Computed values

| crystal | symmetry | system | functional | remark | result | experimental value |
|---|---|---|---|---|---|---|
| Nb11Ta | Immm, orthorhombic | +0.5% biaxial strain in the (010) plane | MACE-MPA-0 (machine-learned potential) | - | strain energy per atom 0.481 meV per atom; average in-plane normal stress (+ tensile, − compressive) 0.804 GPa | - |
| orpiment (As2S3) | P21/c | -2.4% uniaxial strain along [001] | r2SCAN+D3(BJ) | - | maximum first-shell bond length around sulfur 2.286 angstrom; average transverse strain 1.196 % | - |
| BaFSbTe2 | C2/m, monoclinic | - | PET-MAD-S 1.6+D3(BJ) (machine-learned potential) | - | formation energy per atom -1.76 eV atom⁻¹ | - |
| CaCu3Ge3O12Si | R-3, rhombohedral | - | HSE06 | - | a 10.10 angstrom; cell parameter along the c axis 6.190 angstrom; crystal density 6.097 g/cc; mean nearest-neighbour distance 1.899 angstrom | - |
| Pb2BiTaO6 | C2/m | -1% biaxial strain in the (100) plane | PBEsol | - | a 10.09 angstrom; lattice constant b 5.813 angstrom; cell parameter along the c axis 6.028 angstrom; crystal density 10.18 g/cc; mean nearest-neighbour distance 2.126 angstrom; shortest Pb–neighbor distance in the first coordination shell 2.490 angstrom | - |
| Cl4LiLu | I41/a, tetragonal | +2.4% biaxial strain in the (100) plane | HSE06 | - | theoretical VBM–CBM gap 6.22 eV | - |
| SSeSi | P21/c, monoclinic | +2% uniaxial strain along [001], other dimensions held | rev-vdW-DF2 | - | m_e* 0.72 mₑ | - |
| Ba2BiCu4Sn3 | P-4m2, tetragonal | +2% biaxial strain in the (100) plane | r2SCAN | - | cell volume per atom 24.6 Å³/atom | - |
| Pd5Zr3 | P4/mmm, tetragonal | +0.75% uniaxial strain along [110] | PBEsol | - | cell volume per atom 17.2 Å³/atom | - |
| Cu2HfS4Zn | I-4, tetragonal | - | r2SCANh | - | theoretical VBM–CBM gap 2.28 eV | - |
| KSnTe2 | I4/mcm, tetragonal | - | r2SCAN | - | cell volume per atom 35.4 Å³/atom | - |
| lead thiosilicate | Ama2, orthorhombic | - | SevenNet-0 (machine-learned potential) | - | minimum optical phonon frequency ω_min at the Γ point (imaginary modes negative) 17.58 cm^-1 | - |
| Au4K4SiSn | C2, monoclinic | - | r2SCAN | - | average Si-site bond length (4 nearest neighbors) 2.490 angstrom | - |
| Bi3O14SbSr4 | C2/m, monoclinic | - | r2SCAN | - | m_e* 0.31 mₑ | - |
| FNaO2Se | P21/m, monoclinic | - | HSE06+BSE | - | lowest direct exciton binding energy 3.132 eV; excitation energy of the lowest-lying bright excitonic state 2.641 eV | - |
| CaCoO8S2 | C2/m, monoclinic | +1% uniaxial strain along [100] | GW (G0W0 from HSE06) | - | theoretical VBM–CBM gap 7.71 eV | - |
| S4TaV | Pnc2, orthorhombic | - | r2SCAN | - | DOS within ~0.4 eV of E_F 0.647 states/eV per atom; energy relative to the ordered P2/c structure 1.466 meV per atom | - |
| AlTaTi2 | P4/mmm, tetragonal | - | WC | without LO-TO splitting | highest optical phonon frequency at Γ 301 cm^-1 | - |
| uranium dibismuthide | Pnma, orthorhombic | - | PBEsol | - | DOS within ~0.4 eV of E_F 2.400 states/eV per atom; spin polarisation near the Fermi level 82.90 %; VRH shear modulus G 30.05 GPa; modulus of elasticity (Hill average) 78.41 GPa; largest local spin magnetic moment μ_spin 2.112 Bohr magnetons; Poisson's ratio from the Hill-averaged bulk and shear moduli 0.305 | UBi2 (phase not stated): ordered moment = 2.1 μB (for U, 78 K, neutron diffraction) |
| Sb4S2Se3Te | Pm | - | PET-OMAD-S+D3(BJ) (machine-learned potential) | - | minimum optical phonon frequency ω_min at the Γ point (imaginary modes negative) 34.71 cm^-1 | - |
| CMnY | P42/mmc, tetragonal | - | HSE06 | not the ground state | DOS within ~0.2 eV of E_F 0.401 states/eV per atom; spin polarisation near the Fermi level 5.06 %; largest local spin magnetic moment μ_spin 3.464 Bohr magnetons | - |
| As2Ca4CdMgP2 | Cm, monoclinic | -0.5% biaxial strain in the (001) plane | PBEsol | - | cell volume per atom 23.8 Å³/atom | - |
| As3Mo2 | C2/m, monoclinic | -1% uniaxial strain along [001] | CHGNet 0.3.0 (machine-learned potential) | - | cell volume per atom 17.6 Å³/atom | - |
| CSe2 | P42/mnm | - | evGW@r2SCAN | - | theoretical min. direct gap 4.858 eV | - |